Computed values

1. AlB₂N₃ [No. 44], [010] axis strained uniaxially by -1.5%: r2SCAN (remark: without LO-TO splitting) maximum zone-center phonon frequency (no LO-TO splitting) 966 cm-1
2. Ti₃CN₂ [No. 8]: PBEsol (remark: without LO-TO splitting) maximum zone-center phonon frequency (no LO-TO splitting) 614 cm-1